First-principles data

When layered LiCoO2 (R-3m) is calculated with r²SCAN+U+rVV10, the magnetic moment is 0.00 Bohr magnetons per atom.

We ran r2SCAN meta-GGA on rhombohedral Sb2TeSe2 (R3m) and found that its magnetic moment is 0.00 Bohr magnetons per atom.

We ran r²SCAN+rVV10 on cubic Bi5Se8 (F-43m) (remark: the magnetic order is undecided) and found that its magnetic moment is 0.06 Bohr magnetons per atom.

When tetragonal CaCu2O4 (I4_1/a) is calculated with r²SCAN+U, the magnetic moment is 0.00 Bohr magnetons per atom.

When rhombohedral NiPtO3 (R3c) is calculated with r²SCAN+U, the magnetic moment is 0.00 Bohr magnetons per atom.

When tetragonal AlTi7N8 (P4/mmm) is calculated with r2SCAN meta-GGA, the magnetic moment is 0.00 Bohr magnetons per atom.

When monoclinic KAl2GeAs (P2_1/c) is calculated with r²SCAN+rVV10, the magnetic moment is 0.00 Bohr magnetons per atom.

When monoclinic Ga13O6Se9 (C2) is calculated with r2SCAN meta-GGA, the magnetic moment is 0.00 Bohr magnetons per atom.

When rhombohedral Ca2Lu3N4 (R-3m) is calculated with DFT (PBEsol), the magnetic moment is 0.00 Bohr magnetons per atom.

We ran HSE06+D3 on BaGaSiH (R3m) and found that its magnetic moment is 0.00 Bohr magnetons per atom.

We ran r2SCAN meta-GGA on rhombohedral Ti4TaN5 (R3m) and found that its magnetic moment is 0.00 Bohr magnetons per atom.

When tetragonal Ta2WMo3N2 (P4mm) is calculated with r2SCAN meta-GGA, the magnetic moment is 0.00 Bohr magnetons per atom.

We ran r2SCAN meta-GGA on cubic Li2CuGe (F-43m) and found that its magnetic moment is 0.00 Bohr magnetons per atom.

We ran r2SCAN meta-GGA on cubic MnIr2Se4 (Fd-3m) and found that its magnetic moment is 0.00 Bohr magnetons per atom.

When orthorhombic CaAl2Ge2 (Pnma) is calculated with r2SCAN meta-GGA, the magnetic moment is 0.00 Bohr magnetons per atom.

We ran r²SCAN+rVV10 on Na2B14P2O5N14H2 (P-1) and found that its magnetic moment is 0.00 Bohr magnetons per atom.

We ran r2SCAN meta-GGA on orthorhombic GeClF (Pnma) and found that its magnetic moment is 0.00 Bohr magnetons per atom.

We ran r²SCAN+rVV10 on tetragonal Li2CaYPd2PbBi (P-4m2) and found that its magnetic moment is 0.00 Bohr magnetons per atom.

When Sc6Ti2O13 (Cm) is calculated with r2SCAN meta-GGA, the magnetic moment is 0.00 Bohr magnetons per atom.

When orthorhombic Mg2Os4Si5 (Ibam) is calculated with r2SCAN meta-GGA, the magnetic moment is 0.00 Bohr magnetons per atom.

When Ti3Al7C2 (P-3m1) is calculated with r2SCAN meta-GGA, the magnetic moment is 0.00 Bohr magnetons per atom.

When rhombohedral BaHfF6 (R-3) is calculated with r2SCAN meta-GGA, the magnetic moment is 0.00 Bohr magnetons per atom.

We ran r2SCAN meta-GGA on IrO2 (Pa-3) and found that its magnetic moment is 0.21 Bohr magnetons per atom.

We ran r2SCAN meta-GGA on orthorhombic Sc2ZnB6 (Pmma) and found that its magnetic moment is 0.00 Bohr magnetons per atom.